Calculated properties

## diamond-cubic Ge, Fᵢ-Fᵢ, at the measured lattice, charge 0, atom: Ge with 2 F at 1.94 to 2.15 Å and 3 Ge at 2.42 to 2.44 Å, 1.9 Å from the defect
r2SCAN ΔSCF results
remark: such values missed their lab check; one k-point can split like atoms by about 0.3 eV
Ge 2p core-level binding energy shift from the defect-free crystal: 0.74 eV
Ge 2p initial-state CLS vs. defect-free bulk: 0.44 eV
core-hole screening component of the germanium 2p XPS chemical shift vs. the defect-free crystal: 0.30 eV